Simulation summary

Q: What does HSE06 give for neutral antisite Ti on the Ni sublattice (Ti_{Ni}) in Ti₂PtNiCu₂Al₂ (No. 115) (32-atom cell, from the pure elements) (remark: doubtful: it includes the strain energy of another functional's geometry)?
A: The E_f is 1.75 eV.